Computed values

Calculations on a manganese-on-cobalt substitution in Sr2CoTaO6 in Fm-3m, #225 (1 of 4 replaced) with GGA-PBEsol (remark: doubtful: the cells may be in different spin or electronic states, so their differences needn't come from the stated change) yield a calculated E_gap (HOMO-LUMO) of 0.000 eV.
With HSE, we obtain for a platinum-on-cobalt substitution in UCo in I2_13, #199 (1 of 16 replaced) a calculated E_gap (HOMO-LUMO) of 0.000 eV.
With HISS, we obtain for N substituting for O (1-fold site) in BaH5O3Br in P4/nmm (1 in 12) a calculated E_gap (HOMO-LUMO) of 3.814 eV and a net magnetic moment of the simulation cell (spin only) of 1 μB.
With HSE06+SOC, we obtain for a europium-on-lanthanum substitution in hexagonal La2O3 (1 of 18 replaced) a calculated E_gap (HOMO-LUMO) of 3.498 eV, a net magnetic moment of the simulation cell (spin only) of 5.949 μB, a largest local magnetic moment (spin contribution) of 5.862 μB and a largest single-atom μ_orb (magnitude) of 1.224 μB.
Calculations on a rhodium-on-cobalt substitution in AgCoF4 in P2/m, #10 (1 of 4 replaced) with HISS yield a calculated E_gap (HOMO-LUMO) of 2.254 eV, a net magnetic moment of the simulation cell (spin only) of 4 μB and a largest local magnetic moment (spin contribution) of 3.298 μB.
With DFT-LDA, we obtain for Cd3HgSe2Te2 in Cm a calculated E_gap (HOMO-LUMO) of 0.020 eV.
With DFT-LDA, we obtain for an iron-on-hafnium substitution in 1T-HfS2 (1 of 9 replaced) a calculated E_gap (HOMO-LUMO) of 0.000 eV.
With DFT-LDA, we obtain for a neutral S-on-W antisite (next to 6 Te) in W2STe3 in Pmn21 (24-atom cell) a calculated E_gap (HOMO-LUMO) of 0.000 eV.
Calculations on neutral antimony on the gallium site (site 1 of 2) in GaAlSb2 in C222, #21 (supercell of 24 atoms) with HSE yield a calculated E_gap (HOMO-LUMO) of 0.000 eV.
With HSE, we obtain for a ruthenium-on-zirconium substitution in c-Zr3N4 in I-43d, #220 (1 of 12 replaced) a calculated E_gap (HOMO-LUMO) of 0.885 eV.
Calculations on LiSnAs in R-3m, #166 with r2SCANh yield a calculated E_gap (HOMO-LUMO) of 0.179 eV.
With PBEsol+D3, we obtain for gamma-InSe in R3m a calculated E_gap (HOMO-LUMO) of 0.195 eV.